Task: estimate the DD-PBE0 on HSE06 geometries result for Pd(C) in C (Fd-3m, cubic) (charge -2, spin 1, about C3v symmetry, nucleus: C with 4 C at 1.52 to 1.55 Å, 4.0 Å from the atom with the most spin, mean of 3 alike).
Answer: isotropic ¹³C hyperfine coupling constant 10.7 MHz, dipolar part of the ¹³C hyperfine interaction, (A∥ − A_iso)/2 0.96 MHz and spin density integrated over the atom's Voronoi cell 0.016 electrons

Q: What does r2SCAN on HSE06 geometries give for Ti(Si)–Ga(Si) in 4H-SiC (4H polytype, charge 0, spin 1/2, on the hexagonal site of Si and the quasi-cubic site of Si, about Cs symmetry, nucleus: C with 4 Si at 1.89 to 1.90 Å, 3.0 Å from the atom with the most spin, mean of 2 alike) (remark: probably depends on the cell's size; in a test radical the isotropic part was over 25% off the all-electron value)?
A: The isotropic ¹³C hyperfine coupling constant is 11.5 MHz and the dipolar part of the ¹³C hyperfine interaction, (A∥ − A_iso)/2 is 7.66 MHz.